First-principles data

amorphous SiO2 with 4.1 OH per nm², reaction O-H* + MoO2Cl2 → O-MoO2Cl* + HCl at a full inhibitor layer of octylphosphonic acid (bound by OctPO3H2 + OH* → PC8H18O3* + H2O; 4.1 per nm²), less one molecule per cell,, 1.45 nm² cell; rev-vdW-DF2//r2SCAN+rVV10 (remark: not checked against measurements; one patch of a glass that a learned potential made; the reference layer relaxed to a lower form; the slab has a lower form); energy change of reaction from isolated reactants to adsorbed products: -0.16 eV
TiN(111) capped by 1 ML O in the next-layer N positions, with one in three O bearing H, reaction C5H13O3Si* + H2O → C5H14O3Si + OH* at a full inhibitor layer of trimethoxy(propyl)silane (bound by Si(nPr)(OMe)3 + H* → SiC5H13O2* + CH4O; 1.8 per nm²), 1.62 nm² cell; r2SCAN+rVV10 (remark: this method missed its lab check on layers' densities and losses); energy change of reaction from isolated reactants to adsorbed products: -0.44 eV; ΔE_rxn (separated reactants → separated products): 1.17 eV; energy cost of desorbing the volatile by-product: 1.61 eV
amorphous HfO2 with 6.7 OH/nm², reaction MoCl5 → MoCl4* + Cl* at a full inhibitor layer of trimethoxy(propyl)silane (bound by Si(nPr)(OMe)3 + H* → SiC5H13O2* + CH4O; 2.5 per nm²), 1.19 nm² cell; optB88-vdW//r2SCAN+rVV10 (remark: not checked against measurements; a product has no bond to the surface, and might desorb; a surface atom is drawn up, over an unknown barrier; one patch of a glass that a learned potential made); energy change of reaction from isolated reactants to adsorbed products: -2.22 eV